Al5PSb4 (R3m, No. 160) / optB86b-vdW / CBM effective mass 0.14 m₀
Na2Ag2ThS4 (sodium silver thorium sulfide) (C2/m, No. 12) / r²SCAN / CBM effective mass 0.35 m₀
Rh4Bi4SeS3 (R3, No. 146) / AM05 / CBM effective mass 0.43 m₀
RbIBr (C2/m, No. 12) / r2SCAN+D3(BJ) / CBM effective mass 0.83 m₀